Ti5Si4 (space group P41212) / r2SCAN, Reuss's bound at 300 K / BR (300 K, r2SCAN): 144.8 GPa
FeSiB (space group Cmcm) / r2SCAN, Reuss's bound at 300 K / BR (300 K, r2SCAN): 151.1 GPa